Simulation summary

* pre-reaction complex of the gas-phase ligand exchange TaHI4 + BH3 → TaH2I3 + BH2I, singlet state: ωB97M-V//ωB97X-D3(BJ) (remark: not checked against measurements) enthalpy at 298 K relative to the separated reactants -133.5 kJ/mol
* adsorbate-free Co (0001) facet, F atom (in F5W; bonded to W, and to Co of the surface; F-W 1.95 Å, F-surface Co 2.14 Å; one of 2 alike) of the adsorbed product of the step WF6 → WF5* + F*, adsorbate coverage of 1.19 per nm²: r2SCAN ΔSCF on r2SCAN+rVV10 geometries (remark: its lab check passed, but had no case like this; the product may have lower forms) core-level F 1s binding energy (from the Fermi level, calibrated to one measured line) 684.33 eV
* hexagonal TaN (tantalum mononitride) (P-6m2), V_Ta–Ar complex, Ar coordinated by 6 N and 8 Ta: PBEsol on rescaled r2SCAN geometries (remark: not checked against measurements; the small cell strains the interstitial, raising its energy; a lower, broken-up form of the interstitial isn't counted) binding energy of interstitial Ar to the vacancy (positive if they attract, without zero-point energy) 10.10 eV, binding energy of interstitial Ar to the vacancy (positive if they attract, with zero-point energy from r2SCAN) 10.12 eV
* reaction Mo((CH3)3CN)2(N(CH3)2)2* → Mo(CH3C(CH2)(CH3)N)((CH3)3CN)(N(CH3)2)2* + H* on Si-terminated tetragonal MoSi2(112) precovered with 4.8 CH3 per nm², surface cell area 1.65 nm²: RPBE//rev-vdW-DF2 (remark: the surface itself rearranges; the layer rearranges into a higher form than its reference, and a lower one may exist) energy of the transition state relative to the gas-phase reactant 6.94 eV
* α-aluminium oxide, H-Ca pair (H_{i}–Ca_{Al}), charge -1, spin 1/2, about C1 symmetry, nucleus: O with 3 Al at 1.81 to 1.93 Å, 1 H at 1.98 Å and 1 Ca at 2.08 Å, 1.98 Å from the atom with the most spin: HSE (remark: this charge is never the stable one) net p spin on the atom (in its PAW sphere) 0.043 electrons
* tetragonal AlGaSb2 (P-4m2), B incorporated on the Sb sublattice (B_{Sb}), atomically ordered alloy, each species in equilibrium with its pure elemental phase: HSE (remark: not checked against measurements) formation energy with Fermi level in mid gap 2.20 eV, most stable charge with Fermi level in mid gap -2 e, formation energy with Fermi level at valence band top (charge -2) 3.29 eV
* (111)-oriented germanium in which every top surface atom carries one H atom, etch step (*Ge)2Ge(OH)2 + H2O(g) + NH3(g) → (*Ge)Ge(OH)3 + *GeH + NH3(g) (H2O breaking the Ge-Ge back bond, with NH3 as the proton's relay; once the site has reacted with 1 H2O), 1.25 nm² surface cell: rev-vdW-DF2//r2SCAN+rVV10 (remark: not checked against measurements) co-adsorption energy of both molecules before reaction (negative if bound) -0.94 eV, reaction energy (from the separated reactants to the separated products) 0.28 eV, reaction energy (from the separated reactants to the adsorbed products, before desorption) 0.09 eV, desorption energy of the gaseous product 0.20 eV
* bare rutile TiO2(110), ordered monolayer of the alcohol C10H5F17O (R-OH → RO* + H*, R = 1H,1H,2H,2H-perfluorodecyl, H* on a surface anion), 2.09 molecules per nm², 2 per cell: optB88-vdW on rev-vdW-DF2 geometries (remark: not checked against measurements; sensitive to the slab's thickness) reaction energy per molecule (from the uncoated surface and the gas, negative if favourable) -2.46 eV
* gaseous InC10H24NO, the monomer of In2(tBu)4(C2H6NO)2 (C2H6NO has SMILES CN(C)[O-]), corresponding to a hypothetical crystal of space group P-1 with a primitive cell of 2 formula units, packed as in the Ga analogue: rev-vdW-DF2 dipole moment 2.08 D
* the second intermediate in the aqueous cleavage of the Si-Si bond of Si(SiH3)2(OH)-SiH3 (a cluster model of silicon) by NH3, 3 further explicit waters, etchant at 1 mol/L, associative path; at this point: with the bond broken and a new group on the center: B3LYP-D4/C-PCM Si-Si distance (bond to the leaving group) 4.002 Å, Si-N distance (new bond) 1.853 Å, angle between the new bond and the bond to the leaving group 98 degrees
* elementary step Ni(CO)4* → Ni(CO)3* + CO* over the Si termination of NiSi2(111) in the presence of preadsorbed nickel (15.6 atoms/nm²), surface cell area 1.15 nm²: r2SCAN+rVV10//rev-vdW-DF2 (remark: the same calculation in rev-vdW-DF2 missed its lab check on clean surfaces' barriers; the saddle is mainly another motion than the bond's breaking; it binds differently on the clean surface) energy of the transition state less that on the clean surface, both relative to the gas -1.41 eV
* 2H-aluminum nitride, Sb incorporated on the N sublattice (Sb_{N}), spin-polarized, total moment 0 μB at charge state 0 and 1 μB at charge state -1: r²SCAN (remark: one charge would lose its carrier to a band; such barriers missed their lab check, and real ones can be far lower) classical capture barrier from the configuration-coordinate curves (electron capture at charge 0) 0.32 eV
* a shorted capacitor of polar (Pca21) Hf0.5Zr0.5O2 (001) between W(110) electrodes, 8 cation planes thick, ordered alloy, bcc W strained to fit the film, abrupt single-domain model, polarization counted from cubic fluorite, with Sr in place of all the outermost cations and 1 O removed for each outermost cation at its top interface: PBEsol on r2SCAN+rVV10 geometries (remark: not checked against measurements; an energy is sensitive to the k-mesh) energy difference between the polarities (polarized up minus down) 0.00 J/m²
* monoclinic zirconium oxide, Ta-Ca pair (Ta_{Zr}–Ca_{Zr}), lowest formation energy configuration for each q: DD-r2SCAN (remark: its two charges lie on unlike sites or axes; not checked against measurements) transition level above valence band (-1/-2) 5.37 eV, pressure coefficient of the transition level's height above the valence band (-1/-2) 16 meV/GPa, pressure coefficient of the transition level's depth below the conduction band (-1/-2) -14 meV/GPa
* gas-phase ligand exchange Ni(tmeda)Cl2 + SiH3N(CH3)2 → Ni(N(CH3)2)(tmeda)Cl + SiH3Cl, tmeda: tetramethylethylenediamine: collision-limit rate theory on ωB97M-V//ωB97X-D3(BJ) (remark: not checked against measurements; no saddle was found, and the real rate may be far lower) log10 of an upper bound on the reaction probability per collision (100 °C, high-pressure limit) -16.1, log10 of an upper bound on the reaction probability per collision (200 °C, high-pressure limit) -12.9, log10 of an upper bound on the reaction probability per collision (300 °C, high-pressure limit) -10.8, log10 of an upper bound on the reaction probability per collision (400 °C, high-pressure limit) -9.4
* decomposition of adsorbed Si(CH3)3(OC(CH3)(CHC(CH3)(O))) to adsorbed Si(CH3)2(OC(CH3)(CHC(CH3)(O))) and adsorbed CH3 on Ni(111): harmonic transition-state theory on RPBE//rev-vdW-DF2 (remark: the reactant is unbound in this method, so this means little) log10 of the forward rate constant in s⁻¹ (200 °C) -3.7, log10 of the forward rate constant in s⁻¹ (300 °C) -0.9, log10 of the forward rate constant in s⁻¹ (400 °C) 1.0
* (10-14) MgCl2, reaction Mg(acnac)2* → Mg vacancy + Mg(acnac)2(g) (acnac = 4-iminopent-2-en-2-olate) at a top Mg atom (originally bonded to 5 Cl), 1.56 nm² surface cell: RPBE//r2SCAN+rVV10 (remark: not checked against measurements) desorption energy of the etch product 0.17 eV
* gas-phase ligand-exchange reaction GaF3 + SiH(CH3)3 → GaHF2 + SiF(CH3)3: transition-state theory with Eckart tunneling on PW6B95-D3(BJ)//ωB97X-D3(BJ) (remark: not checked against measurements; overstated, as the saddle lies below the reactants) log10 of the rate constant in cm³ molecule⁻¹ s⁻¹ (100 °C, high-pressure limit) -11.7, log10 of the rate constant in cm³ molecule⁻¹ s⁻¹ (200 °C, high-pressure limit) -12.3, log10 of the rate constant in cm³ molecule⁻¹ s⁻¹ (300 °C, high-pressure limit) -12.7, log10 of the rate constant in cm³ molecule⁻¹ s⁻¹ (400 °C, high-pressure limit) -12.9
* cubic TiC (titanium monocarbide) (Fm-3m), Ge diffusion by exchange with a vacancy, substituting for C, as a complex with a vacant C site: r²SCAN (remark: not checked against measurements) solute-vacancy binding energy (positive if they attract) 0.09 eV
* reaction Si2H6* → 2 SiH3* on Ru(10-15) precovered with 2.4 Me-amd per nm², 1.69 nm² cell, Me-amd: N,N'-dimethylacetamidinate: RPBE//rev-vdW-DF2 (remark: an adsorbate has partly split; an adsorbed state may be short-lived; it may split as it lands; the barrier may be far too high, as the path may not begin at the reactant's lowest pose; only an estimate, as no saddle converged) activation barrier from the adsorbed reactant 0.37 eV
* zinc-blende cadmium(II) sulfide (F-43m), Ir incorporated on the Cd sublattice (Ir_{Cd}), chemical potentials referenced to the elemental phases: rev-vdW-DF2 with HSE06 band edges (remark: not checked against measurements) formation energy with Fermi level in mid gap 3.30 eV, most stable charge with Fermi level in mid gap 1 e
* amorphous In-Ga-Zn oxide (In:Ga:Zn = 5:1:6), O atom (bonded to 2 In and 1 Ga; 2.47 Å from the defect) at an O vacancy with one H 2.5 Å away (charge -1; as H on metal; the missing O was bonded to 3 In; the metals nearest to the vacant site are In at 1.9 Å, In at 2.2 Å, In at 2.4 Å, In at 2.5 Å and Ga at 3.6 Å): LAK on r2SCAN geometries (remark: such values missed their lab check; a learned potential made the glass; it may ionize in a larger cell; metals trap two of the electrons, and in HSE06 such forms are almost never as stable as charge +1; includes a lasting rearrangement of the glass) quadrupole coupling C_Q of ¹⁷O 4.85 MHz
* non-crystalline In–Ga–Zn oxide with [In]:[Ga]:[Zn] = 2:3:1, O atom (bonded to 1 In, 1 Ga and 1 Zn at 1.86 to 2.11 Å), pristine structure from quench run 7: r2SCAN with semicore states (remark: such values missed their lab check; a learned potential made the glass) quadrupole coupling C_Q of ¹⁷O 5.27 MHz
* free-standing β-Ga2O3 (100) slab (C2/m phase) with 6 cation layers, 1 Al on Ga sites per 35 Å² surface cell, in the first cation layer, 2×1 supercell, bare, hkl referred to 12.2 × 3.0 × 5.8 Å: LDA on r2SCAN+rVV10 geometries (remark: the same calculation in r2SCAN+rVV10 missed its lab check) segregation energy from the film's middle (negative if favorable) 0.284 eV per Al
* magnesium-doped HfO2 in the polar Pca2_1 phase, Mg on 6.25% of cation sites with compensating V_O on 3.12% of O sites, (111) thin film under -2% biaxial strain, one quasirandom Hf30Mg2O62 supercell: GGA-PBEsol (remark: not checked against measurements) computed band gap (counting any defect levels) 3.9 eV
* Pd-site Sb in amorphous Pd80Si20, sample mean, one value per site: RPBE on r2SCAN geometries (remark: not checked against measurements; a learned potential made the glass; some hops differ from the host atom's; sites were chosen for an easy hop of the host's atom) binding energy to a neighbouring Pd vacancy (positive if they attract) 0.25 eV
* aqueous cleavage of the Sn-O bond of Sn(CH3)(OH)2-OSn(OH)2CH3 (a cluster model of a tin-oxo resist) by acetic acid, pathway with the entering group first bound to the metal, at 1 M etchant with 3 more explicit waters: ωB97M-V/SMD//B3LYP-D4 (remark: this method missed its lab check; rough, as its top isn't a saddle; the metal has fewer neighbors than in many solids, so may react far more easily than its film; the metal may hold too few waters; ωB97M-V's barriers on metals are below measured ones; forms with a further bridge, which can be much lower, were left out) Gibbs energy barrier at 25 °C (largest rise from the reactants or any minimum reached first) 34.1 kJ/mol, log10 of the Eyring rate per bond in s⁻¹ (25 °C, 1 mol/L of etchant) 6.8
* gaseous SbMe2(SMe), name: (methanethiolato)dimethylantimony: binary-encounter-Bethe (BEB) theory on G0W0 levels//ωB97X-D3(BJ) (remark: not checked against measurements) total electron-impact ionization cross section at 70 eV 19.1 Å², total electron-impact ionization cross section at 100 eV 17.9 Å², total electron-impact ionization cross section at 200 eV 13.4 Å², total electron-impact ionization cross section at 500 eV 7.55 Å², total electron-impact ionization cross section at 1000 eV 4.50 Å²
* cassiterite (stannic oxide), Zn-Ta pair (Zn_{Sn}–Ta_{Sn}), charge 0, spin 1/2, about Cs symmetry, nucleus: Sn with 6 O at 2.05 to 2.08 Å, 4.8 Å from the atom with the most spin, mean of 2 alike: HSE (remark: the isotropic part lacks core polarization) isotropic ¹¹⁹Sn hyperfine coupling a 12.3 MHz, axial ¹¹⁹Sn hyperfine coupling b (A∥ = a + 2b) -0.81 MHz
* crystalline GaSb (F-43m) containing 6.25 Te_Sb impurities per hundred Sb sites (1.1×10²¹ cm⁻³), ordered doping with neutral centers, lattice parameters constrained to undoped r2SCAN+rVV10 values, excluding spin-orbit coupling: HSE06 on r2SCAN geometries (remark: not checked against measurements; the sampled k-points may miss some valleys) Fermi level above the conduction band edge 0.669 eV
* reaction Pt(Cp)* + O* → Pt(cyclo[CCHCHCHCH])* + OH* on Pt(111): RPBE//rev-vdW-DF2 (remark: this method puts whole depositions too far uphill; an adsorbate's ring lies on the surface, and has nearly left its metal) reaction energy (each species adsorbed separately) 0.93 eV
* wurtzite AlN co-doped with 25% Mg and 25% Hf on the cation sublattice, with the dopants filling adjacent basal planes one after another, no applied stress or strain, modeled with an Al24Mg12Hf12N48 cell: HSE (remark: the same calculation in r2SCAN+rVV10 missed its lab check) optical permittivity perpendicular to c 4.84, optical permittivity along c 4.90